Simulation summary

* PuZnGa (Imma): DFT-r2SCAN near-Fermi-level density of states (DOS, window half-width ≈ 0.4 eV) 1.119 states/eV per atom, spin polarization P close to the Fermi level 62.76 %, largest local spin magnetic moment μ_spin 5.165 Bohr magnetons, ΔE_mix vs. Fd-3m PuZn2 and Fd-3m PuGa2 -27.94 meV/atom
* Ta2PdS6 (C2/m), V substituting for Ta, 25% V: optB88-vdW near-Fermi-level density of states (DOS, window half-width ≈ 0.4 eV) 0.176 states/eV per atom
* Ca1 Cu2 O3 (Pmmn), scandium on the copper site (Sc_Cu), 25% Sc: AM05 (remark: doubtful) near-Fermi-level density of states (DOS, window half-width ≈ 0.4 eV) 0.258 states/eV per atom
* Ag5 Ca1 F8 (I-4), gold on the silver site (Au_Ag) (4-fold site), 1 in 10: DFT-PBEsol near-Fermi-level density of states (DOS, window half-width ≈ 0.4 eV) 0.233 states/eV per atom
* Ag2 Cr2 Ni1 Se6 (C2/m): DFT-PBEsol near-Fermi-level density of states (DOS, window half-width ≈ 0.4 eV) 0.435 states/eV per atom, largest local spin magnetic moment μ_spin 2.691 Bohr magnetons
* Hf3Cu2Al7 (C2/m): DFT-PBEsol near-Fermi-level density of states (DOS, window half-width ≈ 0.4 eV) 0.357 states/eV per atom
* Al2 Ti1 (Cmmm): BLYP near-Fermi-level density of states (DOS, window half-width ≈ 0.4 eV) 0.487 states/eV per atom
* MgNiSn2 (Cmmm), Pd substituting for Ni, 1 in 9: HSEsol near-Fermi-level density of states (DOS, window half-width ≈ 0.4 eV) 0.269 states/eV per atom
* Cu1 S4 Sb1 Sn1 (Imma): rev-vdW-DF2 near-Fermi-level density of states (DOS, window half-width ≈ 0.4 eV) 0.256 states/eV per atom
* Ti3AlN2 MAX phase: AM05 near-Fermi-level density of states (DOS, window half-width ≈ 0.4 eV) 0.466 states/eV per atom
* A15 Nb3Pt (Pm-3n): WC near-Fermi-level density of states (DOS, window half-width ≈ 0.4 eV) 1.118 states/eV per atom
* Cr1 Mn1 V4 (P4/mmm), neutral manganese-on-vanadium antisite defect (Mn_V) (next to 1 Cr, 4 Mn and 9 V), 24-atom cell: DFT-r2SCAN near-Fermi-level density of states (DOS, window half-width ≈ 0.4 eV) 0.800 states/eV per atom